Calculated properties

Crystal	Symmetry	Case	Theory	Remark	Result
Sr2CaWO6	P21/c	-	a learned potential, on slabs that it relaxed and DFT didn't	-	average surface energy of the equilibrium crystal shape from slabs relaxed with a machine-learned potential rather than DFT 1.28 J m-2; Wulff area fraction of the main facet family from slabs relaxed with a machine-learning potential but not with DFT 21 %; equilibrium morphology flatness from MLFF-optimised slabs without DFT re-optimisation 1.02; equilibrium crystal shape (ECS) elongation from MLFF-relaxed slabs without DFT relaxation 1.01; Wulff particle sphericity Ψ (surface slabs relaxed by a machine-learning force field, not DFT) 0.96
trigonal GaHfSe₃	P3̄m1, #164	-	r²SCANh	-	net magnetic moment μ 0.0 μ_B/atom
monoclinic Ba₅AuTa₂₄O₆₆	C2, #5	-	HSE06	-	theoretical energy gap 2.1 eV
Ba2Sr6LaAsS8	P42/mnm	-	r²SCAN+rVV10	-	net magnetic moment μ 0.0 μ_B/atom
tetragonal Sc₂SnO₂	I4/mmm, #139	-	r²SCAN+rVV10	-	theoretical energy gap 0.0 eV
hexagonal RbHf₉N₁₀	P6̄m2, #187	-	r2SCAN	-	formation enthalpy -1.8 eV per atom
orthorhombic Hf₄AsN₄Te	Pmma, #51	-	r2SCAN	-	atomic volume 16 A^3/atom
monoclinic Be₂SnSiAs₄	Pc, #7	-	r2SCAN	-	formation enthalpy -0.2 eV per atom
orthorhombic Cs₃KCo₂W₂N₇	Cmcm, #63	-	r2SCAN	the magnetic order is undecided	maximum on-site magnetic moment 2.17 μ_B; magnetization 0.00 T; Fermi-level spin polarization magnitude 0.00 %
orthorhombic TiTaB₃	Cmcm, #63	(150) surface plane	PBEsol	-	γ_surf 3.8 J m-2
orthorhombic YSe₂	Immm, #71	-	HSE06	-	theoretical energy gap 1.1 eV
tetragonal Zn₅Re₂N₈	I4̄m2, #119	elements: metals	r2SCAN	-	formation energy E_f of the most favorable swap defect between two different elements 4.92 eV